Simulation summary

[MACE-MPA-0 (machine-learned potential)] rutile hafnium oxide [P4_2/mnm]: energy relative to the Pca21 structure = -3.73 meV/atom